potassium fluorosilicate in P-3m1 by DFT (r2SCAN) => energy of formation -3.42 eV/atom; vs observed: K2SiF6 (Fm-3m): formation enthalpy -2956 kJ/mol (298 K)
KBa3S3Cl in R3m by vdW-DF-cx => energy of formation -2.12 eV/atom
CuAuI2 in Cccm by r2SCAN+rVV10 => energy of formation 0.02 eV/atom
Na2InPb in P4/mmm by r2SCAN+rVV10 => energy of formation -0.18 eV/atom